crystal, symmetry, system, theory, remark, electron affinity [eV], expt.
Gd2S3-type Y2O3, Pnma, "(001) surface, 19.2 Å film", HSE06, -, 1.2, Y2O3 (Ia-3): electron affinity 1.84 eV
orthorhombic SSeZr, Pmn21, "ultrathin sheet, 5 layers thick", TASK, doubtful, 4.9, -
monoclinic BiPSr2Zn(010) surface, P21/m, 4.5 Å thick film, r²SCAN, -, 2.7, -
monoclinic HfSSe, C2/m, "ultrathin sheet, 2 layers thick", r²SCAN, -, 5.1, -
MgGeN2, I-42d, "(110) surface, 5.0 Å film", LDA, -, 3.8, -
orthorhombic B2C2Mg(001) surface, Pnnm, 9.7 Å thick film, r2SCAN+D3(BJ), -, 3.6, -
rhombohedral Cd3Mg2S3Te2(11-20) surface, R3m, 8.5 Å thick film, SCAN+rVV10, -, 3.8, -
orthorhombic cadmium sulfide (CdS), Pmmn, "(010)-oriented surface, 12.7 Å thick film", TASK, -, 3.3, CdS (P63mc): electron affinity 4.5 eV (n-type)
monoclinic Hf4S5Se5Zr, Cm, "ultrathin sheet, 1-layer-thick film", rVV10, -, 5.1, -
monoclinic manganese tin sulfide (MnSnS4), P2/m, "ultrathin sheet, 1-layer-thick film", r2SCAN+rVV10, -, 6.2, -
monoclinic AgLa2OP2(110) surface, C2/m, 4.0 Å thick film, HISS+SOC, -, 1.9, -
trigonal magnesium beryllium zinc telluride (MgBeZn2Te4), P3m1, "(11-20)-oriented surface, 6.4 Å thick film", HISS, -, 3.2, -